## short-circuited Pd(111)/Hf₀.₅Zr₀.₅O₂(111)/Pd(111) capacitor with the film in the ferroelectric Pca2_1 phase, 6 cation planes thick, ordered alloy, fcc Pd strained to fit the film, abrupt single-domain model, polarization counted from cubic fluorite, at the interface that the polarization points away from
r2SCAN+rVV10 results
remark: not checked against measurements
surface density of contacts between the film's O and the electrode's Pd: 6.6 per nm²
shortest distance from a film oxygen atom to an electrode palladium atom: 1.99 Å
average length of interfacial contacts between O atoms of the film and Pd atoms of the electrode: 2.10 Å
surface density of contacts between the film's Hf and the electrode's Pd: 15.5 per nm²
shortest distance from a film hafnium atom to an electrode palladium atom: 3.02 Å
average length of interfacial contacts between Hf atoms of the film and Pd atoms of the electrode: 3.45 Å

## shorted KNbO₃-based FeCAP (P4mm phase, (001) orientation) with Pd(001) electrodes, 17 cation planes thick, ending in KO, fcc Pd strained to fit the film, abrupt single-domain model, at the interface that the polarization points toward
r2SCAN+rVV10 results
remark: not checked against measurements
surface density of contacts between the film's O and the electrode's Pd: 6.3 per nm²
shortest distance from a film oxygen atom to an electrode palladium atom: 2.18 Å
average length of interfacial contacts between O atoms of the film and Pd atoms of the electrode: 2.18 Å
surface density of contacts between the film's K and the electrode's Pd: 31.7 per nm²
shortest distance from a film potassium atom to an electrode palladium atom: 2.74 Å
average length of interfacial contacts between K atoms of the film and Pd atoms of the electrode: 3.47 Å